## GaHf4N2 [P63/mmc]
r2SCAN results
density ρ: 12.46 g/cm^3
decomposition energy (negative if stable): 70 meV atom⁻¹
crystal binding energy relative to isolated atoms: 6.69 eV atom⁻¹
total density of states (TDOS) at EF: 0.47 per eV per atom

## MgPd3P16F48 [F-43m]
r2SCAN+rVV10 results
density ρ: 2.67 g/cm^3
decomposition energy (negative if stable): 146 meV atom⁻¹
crystal binding energy relative to isolated atoms: 4.07 eV atom⁻¹
total density of states (TDOS) at EF: 0.22 per eV per atom